Crystal & Case & Theory & Remark & ΔE‡ relative to the molecule's lowest minimum beside the bond [eV] \\
\hline
Hf$_{2}$Si$_{2}$O$_{5}$N$_{2}$ in non-crystalline form & reaction Hf-N + H2 → Hf-H + H-N of one molecule with one Hf-N bond, at the bond with the most stable TS found & rev-vdW-DF2 on r2SCAN+rVV10 geometries & barely checked against measurements; a learned potential made the glass; probably about 0.2 eV too low, to judge by coupled cluster on molecules; the search is unsure in glasses with a metal; not counting bonds whose product is barely a minimum; the attacked bond doesn't fully break & 0.43 \\